In₂YCsI₄Br₂ in #1, [001] axis strained uniaxially by +1% | r2SCAN meta-GGA | volume: 46.8 Å³ per atom
CdCu₂SiS₄ in #121 | r2SCAN meta-GGA | directional harmonic mean hole mass ⟨1/mh*⟩⁻¹: 0.620 m₀
Al₃Ca in #225 | r2SCAN meta-GGA | volume: 20.1 Å³ per atom
ZnNiAgLa in #160 | vdW-DF | lowest optical-branch frequency at the BZ center (negative for an imaginary mode): 67.17 cm-1
Li₄Pt₂Ba in #139, same cell size and shape as BaPt₂Au₄ | SCAN | calculated band gap Eg: 0.00 eV
NbV3Ni8 in Immm, +1% biaxial strain in the (001) plane | HSE06 hybrid DFT | volume: 11.8 Å³ per atom
NiPt₂Co in #10, +1.2% (001) biaxial strain | r2SCAN meta-GGA | total magnetic moment per atom: 0.85 μB per atom
In₂ScCu₃O₆ in #12 | DFT-LDA (remark: doubtful) | directional harmonic mean hole mass ⟨1/mh*⟩⁻¹: 2.740 m₀
MgSc₂O₄ in #160 | rigid-ion Morse (force field) | modulus of rigidity (Hill average): 52.11 GPa | Hill-averaged Young's modulus: 141.2 GPa | elastic constant C11: 264.6 GPa | elastic constant C12: 197.7 GPa | elastic constant C13: 86.14 GPa | elastic constant C33: 226.1 GPa
Zn₃Cu₂Rh in #123 | r2SCAN+rVV10 | ΔHf: -0.23 eV/atom
Al₂GaAs₂Sb in #119 | PET-MAD-S 1.6 (machine-learned potential) | modulus of rigidity (Hill average): 34.89 GPa | Hill-averaged Young's modulus: 87.94 GPa | elastic constant C11: 113.2 GPa | elastic constant C12: 24.20 GPa | elastic constant C13: 45.32 GPa | elastic constant C33: 93.91 GPa
ordered Mg₀.₅Cd₀.₅SnSb₂ in #82 | r2SCAN meta-GGA | lowest optical-branch frequency at the BZ center (negative for an imaginary mode): 40.11 cm-1
LiNaTeO₄ in #82, [110] axis strained uniaxially by +2.4% | revTPSS | calculated band gap Eg: 3.27 eV
Al7P5As2 in R3m | r2SCAN meta-GGA | ΔHf: -0.71 eV/atom
Al₂CuPt₃ in #156 | HSE06 hybrid DFT (remark: without LO-TO splitting) | highest phonon wavenumber at q = 0 (without LO–TO splitting): 399 cm-1
Zn₂RhY₃ in #123 | BLYP | DOS within ~0.2 eV of EF: 0.731 states/eV per atom